{"compound": "Al2Ga4P3As3", "space_group": "P-4m2", "method": "WC", "remark": "doubtful: it includes the strain energy of another functional's geometry", "formation enthalpy [eV per atom]": -0.40}
{"compound": "B1 aluminium nitride", "system": "-1.2% (001) biaxial strain", "method": "DFT (PBEsol)", "calculated band gap [eV]": 4.53, "experiment": "unstrained AlN (phase not stated): band gap 6.2 eV (298 K, second group's measurement, ±0.1 eV, optical absorption)"}
{"compound": "Y2LaO4I", "space_group": "P4/mmm", "method": "hybrid DFT (HSE06)", "conduction-band effective mass [m₀]": 0.76}
{"compound": "ordered Sc0.2Ga0.4Al0.4N", "space_group": "R3m", "system": "-1% (0001) biaxial strain", "method": "HSE12", "atomic volume [Å^3/atom]": 11.3}
{"compound": "AlNi6Nb", "space_group": "P-6m2", "method": "DFT (PBEsol)", "remark": "doubtful", "phonon-limited basal-plane resistivity at 300 K [micro-ohm cm]": 55.08, "phonon-limited resistivity along the c axis at 300 K [micro-ohm cm]": 29.47, "electron-phonon coupling constant λ": 0.151, "mean free path l_e of conduction electrons at 300 K [nm]": 12.64}
{"compound": "Fe2BaP2", "space_group": "I4/mmm", "method": "DFT (PBEsol)", "B_0 [GPa]": 99}
{"compound": "ordered Ge0.5Si3.5C", "space_group": "R3m", "system": "-3% (0001) biaxial strain", "method": "PET-MAD-S 1.6 (machine-learned potential)", "strain-induced change in total energy [meV/atom]": 18.86, "direction-averaged in-plane stress σ_ip (positive for tension) [GPa]": -6.272}
{"compound": "TiRb2Br4Cl2", "space_group": "I4/mmm", "method": "PET-OMAD-S (machine-learned potential)", "shear sound speed (polycrystalline) [km/s]": 1.363, "Θ_D (elastic) [K]": 145.3}
{"compound": "Cs2KF3", "space_group": "I4/mmm", "method": "DD-r2SCANH", "calculated band gap [eV]": 7.89}
{"compound": "Sc6Ni2RuIr3", "space_group": "C2/m", "method": "DFT (PBEsol)", "remark": "doubtful: it relaxed to a cell whose proportions differ from the given one's by over 8%", "atomic volume [Å^3/atom]": 15.9}
{"compound": "Al2RhTi", "space_group": "I4/mmm", "system": "pressurized to 4.5 GPa", "method": "r2SCAN-L", "electronic density of states near the Fermi level (within about 0.2 eV) [states/eV per atom]": 0.757, "average Fermi velocity [10⁵ m/s]": 2.396, "spin polarization near the Fermi level [%]": 80.84, "maximum spin magnetic moment on a single atom [μ_B]": 0.927}
{"compound": "ordered InP0.2As0.8", "space_group": "I-4m2", "method": "SOGGA11", "G_VRH [GPa]": 19.03, "isotropic Young's modulus in the Voigt–Reuss–Hill (VRH) scheme [GPa]": 51.35, "single-crystal elastic constant C11 [GPa]": 87.24, "single-crystal elastic constant C12 [GPa]": 34.85, "single-crystal elastic constant C13 [GPa]": 48.70, "single-crystal elastic constant C33 [GPa]": 71.38}
{"compound": "Y4ZnGa3", "space_group": "P4/mmm", "method": "HISS", "calculated band gap [eV]": 0.00}
{"compound": "InRbSe", "space_group": "Cmcm", "system": "uniaxial strain ε = +2% along [010]", "method": "vdW-DF2", "remark": "without LO-TO splitting", "highest-frequency Γ mode without LO–TO splitting [cm⁻¹]": 155}
{"compound": "VSnGe2", "space_group": "Pmc2_1", "system": "constrained to the SnSiGe2 lattice", "method": "DFT (PBEsol)", "remark": "without LO-TO splitting", "highest-frequency Γ mode without LO–TO splitting [cm⁻¹]": 246}
{"compound": "CuSi", "space_group": "Immm", "system": "pressurized to 10 GPa", "method": "GAM", "lowest zone-centre optic mode frequency (negative when imaginary) [cm⁻¹]": 69.61}